Simulation summary

Within GGA-PBE, Ag5PS4I2 (Amm2, No. 38) is found to have a mean electron mass of 0.20 electron masses.
AlFeBi2O6 (R-3, No. 148) (+1% (0001) biaxial strain) was studied in GGA-PBE (remark: doubtful), where its mean electron mass equals 5.44 electron masses.
Within GGA-PBEsol, ScSi2TaO8 (I-4m2, No. 119) is found to have a mean electron mass of 1.65 electron masses.
Within GGA-PBE, a sheet of Hf2Se3S (-1.6% uniaxial strain along a shortest lattice vector) is found to have a mean electron mass of 0.33 electron masses.